1. CsSbTe2 (#166): GGA-PBEsol lowest optical phonon frequency at Γ (imaginary shown as negative) 46.10 cm⁻¹
2. Sr2PtH4 (#139), +2% isotropic strain within the (001) plane: SevenNet-l3i5 (machine-learned potential) lowest optical phonon frequency at Γ (imaginary shown as negative) 57.82 cm⁻¹
3. SbSeH (#2): rVV10 lowest optical phonon frequency at Γ (imaginary shown as negative) -46.65 cm⁻¹
4. TaNbCo3Cu (#160), +3% isotropic strain within the (0001) plane: HSE lowest optical phonon frequency at Γ (imaginary shown as negative) -54.40 cm⁻¹
5. InGa2AlAs4 (#160): r²SCAN lowest optical phonon frequency at Γ (imaginary shown as negative) 43.20 cm⁻¹
6. GaB4P4Sb (I-4): GGA-PBEsol lowest optical phonon frequency at Γ (imaginary shown as negative) 165.3 cm⁻¹, average ε∞ 11.16, average lattice thermal conductivity at 300 K 84.30 W/m-K, κL (⊥ c, 300 K) 80.73 W/m-K, c-axis component of the lattice thermal conductivity tensor at 300 K 91.44 W/m-K, mean κ_lat of the monoisotopic crystal at T = 300 K 88.80 W/m-K
7. CuNi2Co3 (#123): MACE-MPA-0 (machine-learned potential) lowest optical phonon frequency at Γ (imaginary shown as negative) 106.8 cm⁻¹
8. Li2ZnSnSeTe3 (#8): r²SCAN lowest optical phonon frequency at Γ (imaginary shown as negative) 51.88 cm⁻¹
9. Sr3Y2O6 (I4/mmm): GGA-PBEsol lowest optical phonon frequency at Γ (imaginary shown as negative) -100.5 cm⁻¹, average ε∞ 3.977, polarization-averaged long-wavelength refractive index 1.994, ne − no 0.035
10. HfSn2S5Se (#8): rVV10 lowest optical phonon frequency at Γ (imaginary shown as negative) 33.01 cm⁻¹
11. Cu2CdCl4 (#111): GFN1-xTB (tight binding) lowest optical phonon frequency at Γ (imaginary shown as negative) 47.77 cm⁻¹
12. Ge2MgSe2Te (#71): GGA-PBEsol lowest optical phonon frequency at Γ (imaginary shown as negative) -79.55 cm⁻¹
13. GeSi5C5Sn (#156): r²SCAN lowest optical phonon frequency at Γ (imaginary shown as negative) 77.56 cm⁻¹
14. La2Pd2GeAs (#187): HSE lowest optical phonon frequency at Γ (imaginary shown as negative) 43.10 cm⁻¹
15. YAu2Zn3 (P6/mmm): GGA-PBEsol lowest optical phonon frequency at Γ (imaginary shown as negative) 42.28 cm⁻¹, phonon-induced electrical resistivity parallel to the basal plane at 300 K 47.97 μΩ cm, e-ph resistivity at 300 K (I ∥ c) 18.02 μΩ cm, e-ph coupling constant 0.761, mean free path le of conduction electrons at 300 K 6.579 nm
16. Ti2NbC2Si (#187): GGA-PBEsol lowest optical phonon frequency at Γ (imaginary shown as negative) 89.87 cm⁻¹, phonon-induced electrical resistivity parallel to the basal plane at 300 K 45.18 μΩ cm, e-ph resistivity at 300 K (I ∥ c) 50.17 μΩ cm, e-ph coupling constant 0.684, mean free path le of conduction electrons at 300 K 3.914 nm